Calculated properties

According to optB88-vdW//r2SCAN+rVV10, dichlorobis(cyclopentadienyl)hafnium adsorbed on bare TiN(100) surface (lateral cell area: 1.16 nm²) (remark: not checked against measurements) has a molecular adsorption energy (negative if bound) of -1.24 eV.

At the optB88-vdW//r2SCAN+rVV10 level, HfCl4 adsorbed on a full inhibitor layer of iodoethane (bound by EtI → C2H4* + I* + ½ H2; 2.5 per nm²) on Ru (0001), bare (lateral cell area: 1.57 nm²) (remark: not checked against measurements; the inhibitors move aside, over an unknown barrier) shows a molecular adsorption energy (negative if bound) of -0.42 eV.

According to rev-vdW-DF2//r2SCAN+rVV10, tricarbonyl(trimethylenemethane)ruthenium adsorbed on a full inhibitor layer of butylphosphonic acid (bound by BuPO3H2 + OH* → PC4H10O3* + H2O; 5.4 per nm²), less one molecule per cell, on amorphous Al₂O₃ film surface with an areal OH density of 7.2/nm² (lateral cell area: 1.11 nm²) (remark: not checked against measurements; one patch of a glass that a learned potential made; the reference layer relaxed to a lower form; the slab has a lower form) has a molecular adsorption energy (negative if bound) of -0.53 eV.

According to ωB97M-V//r2SCAN+rVV10, bis(ethylcyclopentadienyl)ruthenium adsorbed on a full inhibitor layer of 3-hexyne (bound by hexyne + H* → C6H11*; 2.5 per nm²) on amorphous HfO₂ film surface with an areal OH density of 6.7/nm² (lateral cell area: 1.19 nm²) (remark: not checked against measurements; one patch of a glass that a learned potential made) has a molecular adsorption energy (negative if bound) of -0.89 eV.

At the HSE06-D3(BJ)//r2SCAN+rVV10 level, (benzene)(1,3-cyclohexadiene)ruthenium adsorbed on a full inhibitor layer of acetic acid (bound by AcOH + OH* → C2H3O2* + H2O; 3.4 per nm²) on amorphous SiO2 with 4.1 OH per nm² (1.45 nm² cell) (remark: not checked against measurements; one patch of a glass that a learned potential made; the slab has a lower form) shows a molecular adsorption energy (negative if bound) of -0.79 eV.

According to ωB97M-V//r2SCAN+rVV10, Mo(CO)6 adsorbed on a full inhibitor layer of butylamine (bound by BuNH2 → C4H11N*; 1.7 per nm²) on a-Si₃N₄ with 4.3 NH₂/nm² and 4.3 NH/nm² (lateral cell area: 1.16 nm²) (remark: not checked against measurements; one patch of a glass that a learned potential made; the slab has a lower form) has a molecular adsorption energy (negative if bound) of -0.66 eV.

According to rev-vdW-DF2//r2SCAN+rVV10, Mo(C6H6)2 adsorbed on a full inhibitor layer of (dimethylamino)trimethylsilane (bound by SiMe3(NMe2) → SiC5H14N* + ½ H2; 2.0 per nm²) on W (110), bare (lateral cell area: 1.48 nm²) (remark: not checked against measurements; a structure isn't fully relaxed; it binds more strongly between the inhibitors; the adsorbed precursor has a lower state, perhaps behind a barrier) has a molecular adsorption energy (negative if bound) of -0.45 eV.

At the r2SCAN+rVV10 level, Mo(CO)6 adsorbed on a full inhibitor layer of hexafluoroacetylacetone (enol) (bound by Hhfac → C5HO2F6* + ½ H2; 2.6 per nm²) on bare Mo(110) (1.54 nm² cell) (remark: not checked against measurements) shows a molecular adsorption energy (negative if bound) of -0.49 eV.

At the r2SCAN+rVV10 level, tetrakis(ethylmethylamido)hafnium adsorbed on a full inhibitor layer of butanethiol (bound by BuSH → C4H9S* + ½ H2; 6.1 per nm²) on Cu (111), bare (lateral cell area: 1.48 nm²) (remark: not checked against measurements) shows a molecular adsorption energy (negative if bound) of -0.58 eV.